Computed values

With DFT-r2SCAN, we obtain for orthorhombic ordered Ga₀.₂Al₀.₈N (space group Immm, no. 71) an effective mass of electrons of 0.55 m0. With r2SCAN+D3(BJ), we obtain for monoclinic Sn₄PtS₁₀ (space group C2/m, no. 12) (remark: doubtful) an effective mass of electrons of 0.58 m0. Calculations on a freestanding sheet of monoclinic NaAlP₂Se₆ (space group C2, no. 5) (2-layer stack) with DFT (LDA) yield a CBM depth below vacuum of 4.23 eV. Calculations on the neutral Hᵢ defect in tetragonal Sr₂Rh₄CuSb₃ (space group P4̄m2, no. 115) (30-atom simulation cell, with respect to the elemental phases) with DFT-PBEsol yield a formation enthalpy of -0.33 eV. With DFT-HSE06, we obtain for the Co(Cu) defect in orthorhombic copper zinc germanium sulfide (with 25% cobalt) a calculated largest Eg near the Fermi energy of 1.202 eV, a calculated energy of the lowest unoccupied state relative to the highest occupied state of 1.202 eV, a total spin magnetic moment of the cell of 2 μB and a highest spin magnetic moment among all atomic sites of 1.883 μB. Measurements on undoped Cu2ZnGeS4 (wurtz-stannite, Pmn21) find a band gap of 2.02 eV (300 K, indirect, average or recommended value). Calculations on the neutral Nb(Mo) defect in trigonal TaNb₆MoC₄ (space group P3m1, no. 156) (48-atom simulation cell, with respect to the elemental phases) with SOGGA (remark: doubtful: it includes the strain energy of another functional's geometry) yield a formation enthalpy of -0.58 eV. Calculations on monoclinic SrSnS₂ (space group P2₁/m, no. 11) with DFT-PBEsol yield an E_form of -1.32 eV atom⁻¹. Calculations on a freestanding sheet of monoclinic ordered Hf₀.₅Ti₀.₅Se₂ (space group C2/m, no. 12) (2-layer stack) with rev-vdW-DF2 yield a workfunction of 5.53 eV. With SevenNet-0 (machine-learned potential), we obtain for orthorhombic Hf₅ZrSn₂Ge (space group Amm2, no. 38) a modulus of rigidity (Hill average) of 22.09 GPa, a Hill-averaged Young's modulus of 62.09 GPa, a frequency of the highest optical mode at Γ in the computed cell of 225.5 cm⁻¹, a Hf₆Sn₂Ge–Zr₆Sn₂Ge mixing energy (P6̄2m endmembers as reference) of 6.955 meV per atom, a νH of 0.406 and a polycrystalline longitudinal elastic wave velocity vl of 3.549 km s⁻¹. Calculations on monoclinic Co₄Ni₂Pt₃Cu (space group Cm, no. 8) with PET-OMat-S (machine-learned potential) yield a shear sound speed (polycrystalline) of 2.425 km s⁻¹ and a Debye characteristic temperature from elastic data of 348.0 K. Calculations on the (0 1 0) face of monoclinic Pd₃AgTe (space group P2₁/m, no. 11) (film thickness 4.7 Å) with DFT-PBEsol yield a DOS within ~0.2 eV of EF of 0.666 states/eV per atom. With DD-RSH-CAM, we obtain for AsS2 (space group P21) a calculated largest Eg near the Fermi energy of 2.279 eV and a calculated energy of the lowest unoccupied state relative to the highest occupied state of 2.279 eV. Calculations on the neutral Vac(Ga) defect (site 2 of 2) in orthorhombic ordered Ga₀.₅Al₀.₅P (space group Pmm2, no. 25) (48-atom simulation cell, with respect to the elemental phases) with MACE-MPA-0 (machine-learned potential) yield a formation enthalpy of 2.55 eV. With DFT-r2SCAN, we obtain for the Hf(Nb) defect (site 3 of 6) in monoclinic ordered NbAs₀.₅P₀.₅ (space group Cm, no. 8) (with 8.33% hafnium) a DOS within ~0.4 eV of EF of 0.369 states/eV per atom. Calculations on the Sc(Ti) defect (site 2 of 2) in monoclinic Ca₃LaTi₄O₁₂ (space group Pm, no. 6) (1 out of 8) with DFT-HSE06 (remark: doubtful: it includes the strain energy of another functional's geometry) yield a substitution energy of -1.44 eV. With DFT-HSE06, we obtain for the Zn(Ga) defect (site 2 of 8) in monoclinic ordered GaP₀.₁₂₅As₀.₈₇₅ (space group Cm, no. 8) (1 out of 16) a substitution energy of 1.03 eV. With DFT-HSE06, we obtain for the (0 1 0) face of monoclinic Na₂US₃ (space group C2/m, no. 12) (film thickness 5.9 Å) an ionization energy of 5.17 eV. With MACE-MPA-0 (machine-learned potential), we obtain for Pb substituting for Mo in Zr2MoRh (space group P4/mmm) (1 in 8) a substitution energy of 0.31 eV. Calculations on a slab model of the (101̄0) surface of La₂Ir (~11 Å thick, outermost La replaced by Lu) with DFT-HSE06 yield a workfunction of 3.02 eV. Calculations on the (1 1 0) face of tetragonal YbPb (space group P4/mmm, no. 123) (film thickness 12.5 Å) with DFT-PBEsol (remark: doubtful) yield a DOS within ~0.2 eV of EF of 2.124 states/eV per atom. Calculations on the In(Pd) defect in tetragonal SrPdAgGe₂ (space group I4̄m2, no. 119) (1 out of 5) with DFT-HSE06 yield a DOS within ~0.4 eV of EF of 0.325 states/eV per atom. Calculations on La8AgSn2 (space group C2/m) with DFT-PBEsol yield an E_form of -0.36 eV atom⁻¹. With DFT-HSE06, we obtain for the Sb(Mg) defect (site 1 of 2) in rhombohedral Mg₂PbMnO₆ (space group R3, no. 146) (1 out of 8) a calculated largest Eg near the Fermi energy of 1.125 eV, a calculated energy of the lowest unoccupied state relative to the highest occupied state of 0.000 eV, a total spin magnetic moment of the cell of 13 μB and a highest spin magnetic moment among all atomic sites of 3.247 μB. With OFR2, we obtain for the Au(Pd) defect (next to 4 Ag and 8 Pd) in tetragonal HfPd₆Ag (space group P4/mmm, no. 123) (1 out of 24) a DOS within ~0.4 eV of EF of 0.744 states/eV per atom.